Task: estimate the PBE0@PBE result for Li2SiO3 in Cmc21.
Answer: calculated smallest direct gap 8.304 eV

Q: What does PBEsol give for ordered Mg₀.₂₅Cd₀.₅Zn₀.₂₅Te in Cm?
A: The mean electron mass is 0.10 electron masses.

Task: estimate the PET-OMat-S (machine-learned potential) result for GaInNSb in R3m (remark: without LO-TO splitting).
Answer: top optical phonon 506 cm⁻¹

Q: What does PBE give for Ru₃ZrC in Pm-3m ([001], [110] shear strain component = +4.5%)?
A: The mean distance to the nearest neighbour is 2.206 Å, the shortest distance from Zr to its first shell of neighbours is 2.846 Å and the longest distance from Zr to its first shell of neighbours is 2.938 Å.

Task: estimate the PBE result for WSnO₅ in Pmm2.
Answer: calculated band gap 0.33 eV

Task: estimate the rSCAN result for SnGe3Se4 in Pm.
Answer: calculated band gap 0.74 eV

Q: What does mBJ give for ordered Ge₀.₂Si₀.₈C in I-4 (uniaxial strain ε = -2% along [110])?
A: The calculated smallest direct gap is 2.731 eV.

Q: What does PBEsol give for Al3AsP2 in P3m1?
A: The calculated smallest direct gap is 2.346 eV.

Task: estimate the PBEsol result for ordered Sn₀.₁₂₅Si₀.₃₇₅Ge₀.₅ in P3m1 (under biaxial strain of +1% in the (11-20) plane, other dimensions fixed).
Answer: density of states within about 0.2 eV of the Fermi level 0.046 states/eV per atom, energy relative to the unstrained cell 2.307 meV/atom and mean in-plane stress, positive in tension 1.694 GPa

Q: What does HSE06 give for RbBiTe2 in P63/mmc?
A: The calculated band gap is 1.53 eV.

Q: What does GW (G₀W₀@LDA) give for tetragonal TiPbO₃?
A: The calculated smallest direct gap is 3.769 eV.

Task: estimate the PBE result for rock-salt GeS (remark: doubtful: it includes the strain energy of another functional's geometry).
Answer: energy of formation -0.23 eV per atom
As measured, GeS (orthorhombic, Pnma) has a formation enthalpy of -0.358 eV/atom.